Simulation summary

Compound	System	Method	Remark	Coverage-induced change in adsorption energy from the clean surface (positive if weaker) [eV]
CH3CH2OH(ads) on Ru(0001) (1.9 CH3C5H4/nm² preadsorbed)	lateral cell area: 1.59 nm²	rev-vdW-DF2	this method missed its lab check on clean surfaces; the clean surface's cell may differ in width	0.09